DFT results

Within DFT-r2SCAN, monoclinic MgHf4Se8 (magnesium hafnium selenide) (space group C2/m) is found to have a formation energy from the elements of -1.50 eV/atom.

Within DFT-r2SCAN, monoclinic Ba1 La2 O14 Te5 (space group C2/c) is found to have a formation energy from the elements of -2.01 eV/atom.

orthorhombic Cu3Zn2 intermetallic (space group Fdd2) was studied in DFT-r2SCAN, where its formation energy from the elements equals -0.08 eV/atom.

trigonal As2 Cs3 O8 Sc1 (space group P-3m1) was studied in DFT-r2SCAN, where its formation energy from the elements equals -2.16 eV/atom.

monoclinic Pb2Bi2O7 (lead bismuth oxide) (space group Cm) was studied in DFT-r2SCAN, where its formation energy from the elements equals -1.06 eV/atom.

Within DFT-r2SCAN, orthorhombic EuSi6 (europium silicide) (space group Cmcm) is found to have a formation energy from the elements of -0.10 eV/atom.

ScMgZr6 (space group Amm2) was studied in DFT-r2SCAN, where its formation energy from the elements equals 0.04 eV/atom.

tetragonal ordered Hf0.5Ti0.5Ag2 (space group P4/mmm) was studied in DFT-r2SCAN, where its formation energy from the elements equals 0.04 eV/atom.

Within DFT-r2SCAN, tetragonal Ge1 Ni4 P3 Y2 (space group P4mm) is found to have a formation energy from the elements of -1.00 eV/atom.

triclinic C36H34O2 (space group P-1) was studied in r2SCAN+rVV10, where its formation energy from the elements equals -0.06 eV/atom.

Within DFT-r2SCAN, Ca2Pd3AuSn4 (space group P-4m2) is found to have a formation energy from the elements of -0.65 eV/atom.

orthorhombic B4 Se7 Sr1 (space group Pmn2_1) was studied in DFT-r2SCAN, where its formation energy from the elements equals -0.53 eV/atom.

Within DFT-r2SCAN, triclinic Ca4 O20 Si4 Ti3 Zr1 (space group P-1) is found to have a formation energy from the elements of -3.35 eV/atom.

Within DFT-r2SCAN, Ca3Rh2Ge7 (space group Cmmm) is found to have a formation energy from the elements of -0.54 eV/atom.

cubic N1 O1 Sc6 Sn2 (space group Fm-3m) was studied in DFT-r2SCAN, where its formation energy from the elements equals -1.46 eV/atom.

hexagonal MnGaAm3S7 (manganese gallium americium sulfide) (space group P6_3) was studied in DFT-r2SCAN, where its formation energy from the elements equals -1.61 eV/atom.

triclinic CsNiTc2O8 (cesium nickel technetium oxide) (space group P-1) was studied in r2SCAN+U, where its formation energy from the elements equals -1.68 eV/atom.

Within DFT-r2SCAN, Ti12Ga3Ge (space group Pmmm) is found to have a formation energy from the elements of -0.36 eV/atom.

monoclinic InGaS3 (indium gallium sulfide) (space group C2/m) was studied in r2SCAN+rVV10, where its formation energy from the elements equals -0.71 eV/atom.

Within DFT-r2SCAN, tetragonal ScMgPd intermetallic (space group I4mm) is found to have a formation energy from the elements of -0.57 eV/atom.

triclinic Cl8 H2 Rb1 Te1 (space group P-1) was studied in r2SCAN+rVV10, where its formation energy from the elements equals -0.93 eV/atom.

trigonal SrCaAu2Al2 intermetallic (space group P-3m1) was studied in DFT-r2SCAN, where its formation energy from the elements equals -0.65 eV/atom.

TiNbO4(OH) (space group Pnma) was studied in r2SCAN+rVV10, where its formation energy from the elements equals -2.71 eV/atom.

Within r2SCAN+rVV10, CePtSb (space group F-43m) is found to have a formation energy from the elements of -1.22 eV/atom.